Within WC, a (11-20)-oriented rhombohedral ordered Cd0.4Zn0.6Se surface [R3m] (slab thickness = 4.1 Å) (remark: doubtful: it includes the strain energy of another functional's geometry) is found to have an E_surf of 0.34 J m⁻².